According to WC, a neutral Zr vacancy defect (Vac<sub>Zr</sub>) in Li<sub>2</sub>ZrTeO<sub>6</sub> (#146) (cell size N<sub>atoms</sub> = 40) has a net magnetic moment of the simulation cell (spin only) of 4 μB and a maximum atom-resolved spin moment of 0.382 μB. At the r2SCAN+D3(BJ) level, a sheet of ZrSn2S6 (C2/m) (1 layer) shows a formation energy per atom of -0.9 eV/atom. According to DFT (PBEsol), a substitutional Ge impurity at the Hf site (Ge<sub>Hf</sub>) in HfSnO<sub>4</sub> (#113) (1-in-4 replacement) has a lattice parameter a of 4.757 Å, a unit-cell parameter c of 6.352 Å, an average distance from the dopant site to its 6 nearest neighbors of 1.942 Å and a per-atom volume change ΔV/V<sub>0</sub> of -3.118 %. According to TPSS, WC-type NbN (P-6m2) (under +0.75% of biaxial strain in the (0001) plane) has a mean density of states in a window of roughly ±0.4 eV centred on E<sub>F</sub> of 0.115 states/eV per atom. According to DFT-LDA, a neutral As vacancy (site 1 of 6) in InGa4AlAs6 (P3m1) (36-atom cell) (remark: doubtful) has a net magnetic moment of the simulation cell (spin only) of 0.245 μB and a maximum atom-resolved spin moment of 0.046 μB. At the DFT (PBE) level, BiSi<sub>2</sub>TaO<sub>8</sub>(100) surface (#119) (film thickness 10.3 Å) shows a surface formation energy of 0.4 J/m². According to DFT (PBE), TiIn(110) surface (#123) (film thickness 10.5 Å) (remark: doubtful: it includes the strain energy of another functional's geometry) has a surface formation energy of 1.1 J/m². According to DFT (PBE), In<sub>2</sub>Ga<sub>2</sub>P<sub>3</sub>As (#8) has a lattice parameter a of 7.082 Å, a cell parameter along the b axis of 4.091 Å, a unit-cell parameter c of 13.65 Å, a theoretical density of 4.579 g/cm³, an avg. NN distance r<sub>NN</sub> of 2.464 Å and an average distance between Ga and its 4 nearest neighbours of 2.450 Å. According to PET-OMAD-S (machine-learned potential), neutral Al on the C site (Al<sub>C</sub>) (6-fold site) in Al<sub>8</sub>C<sub>3</sub>N<sub>4</sub> (#166) (45 atoms per supercell, pure elements as reference) has a defect formation enthalpy ΔH<sub>f</sub> of 5.8 eV. According to DFT (PBEsol), a substitutional Fe impurity at the Pt site (Fe<sub>Pt</sub>) in PtCuAl<sub>3</sub> (#156) (doped at 1 in 9, biaxially strained by +2% in the (0001) plane) (remark: doubtful: it includes the strain energy of another functional's geometry) has a ΔE<sub>sub</sub> of 1.3 eV. At the DFT (PBEsol) level, Sr<sub>2</sub>Au<sub>2</sub>AsBi (#38) shows a lattice parameter a of 8.538 Å, a cell parameter along the b axis of 4.648 Å, a unit-cell parameter c of 8.077 Å, a theoretical density of 8.839 g/cm³, an avg. NN distance r<sub>NN</sub> of 2.904 Å and an average distance between As and its 3 nearest neighbours of 2.688 Å. At the r2SCAN+rVV10 level, bcc W(111) surface (film thickness 10.0 Å) shows a mean density of states in a window of roughly ±0.2 eV centred on E<sub>F</sub> of 0.583 states/eV per atom. According to DFT-LDA, a two-dimensional crystal of InGa<sub>3</sub>Se<sub>4</sub> (#8) (2-layer slab) (remark: doubtful) has an electron affinity χ of 4.7 eV. At the revPBE+D3(BJ) level, a neutral Sr vacancy defect (Vac<sub>Sr</sub>) in SrCu<sub>5</sub> (#191) (+3% biaxial (0001) strain, 36-atom supercell, Sr-rich conditions) (remark: doubtful: it includes the strain energy of another functional's geometry) shows a defect formation enthalpy ΔH<sub>f</sub> of 3.8 eV. According to DFT (PBEsol), a substitutional S impurity at the Se site (S<sub>Se</sub>) in B3 BeSe (1-in-27 replacement) has a lattice parameter a of 5.124 Å, an average distance from the dopant site to its 4 nearest neighbors of 2.134 Å and a per-atom volume change ΔV/V<sub>0</sub> of -0.632 %. At the DFT (PBEsol) level, a substitutional Ag impurity at the Rh site (Ag<sub>Rh</sub>) in Ti<sub>2</sub>Rh (#140) (x_Ag = 12.5%) shows a mean density of states in a window of roughly ±0.4 eV centred on E<sub>F</sub> of 1.519 states/eV per atom. According to DFT (PBEsol), neutral N in an interstitial position (N<sub>i</sub>) in D019 WCo<sub>3</sub> (#194) (cell size N<sub>atoms</sub> = 24) has a mean density of states in a window of roughly ±0.4 eV centred on E<sub>F</sub> of 0.906 states/eV per atom, a spin polarization P close to the Fermi level of -2.59 %, a net magnetic moment of the simulation cell (spin only) of 2.723 μB and a maximum atom-resolved spin moment of 0.239 μB. According to r2SCAN meta-GGA, ThCr2Si2-type BaRh<sub>2</sub>As<sub>2</sub>(101) surface (film thickness 3.8 Å) has a mean density of states in a window of roughly ±0.2 eV centred on E<sub>F</sub> of 1.102 states/eV per atom. At the r2SCAN meta-GGA level, a (0001) film of HfTi3 (about 9 Å thick) shows a computed bandgap of 0.0 eV. At the DFT (PBE) level, the (010) surface of CrWB2 (Amm2) (9.1 Å film) (remark: doubtful) shows a surface formation energy of 3.9 J/m². According to RPBE, CoCu(11-20) surface (#187) (film thickness 8.6 Å) (remark: doubtful: it includes the strain energy of another functional's geometry) has a surface formation energy of 1.7 J/m². At the DFT (PBEsol) level, the (110) surface of zinc-blende SiGe (F-43m) (5.9 Å film, hydrogen-capped) shows a distance between the slab's top and bottom atomic planes, not counting H of 3.864 Å and a shortest distance between non-H atoms of 2.383 Å. At the LAK level, a two-dimensional crystal of PbHgSeTe (#186) (1-layer) (remark: doubtful) shows an electron affinity χ of 5.3 eV. At the PBE+D3(BJ) level, LuTlAsCl (#160) shows a lowest ω<sub>opt</sub>(Γ) (< 0 if imaginary) of 52.94 cm-1.